Computed values

Compound & Case & Method & Remark & G(top) − G(bottom) at 25 °C for the two points that set the ωB97M-V barrier [kJ mol⁻¹] \\
\hline
the aqueous cleavage of the Ge-N bond of Ge(OH)3-NHGe(OH)3 (a cluster model of the oxidised surface of a nitride of Ge) by HCl & 3 further explicit waters, etchant at 1 mol/L, its parts already together, associative path & B3LYP-D4/C-PCM & this method missed its lab check & 27.9 \\
H3O⁺-assisted cleavage of the Si–N bond of Si(NH2)2(OH)-NHSiH3 (a Si3N4 model cluster) by H3PO4 in water & reactants plus 3 explicit H2O, preformed etchant complex conc. 1 M, associative mechanism & B3LYP-D4/C-PCM & this method missed its lab check; probably overstates the barrier, as another protonated group would leave first; ωB97M-V's Si-N barriers are far below those from measured etch rates & 32.3 \\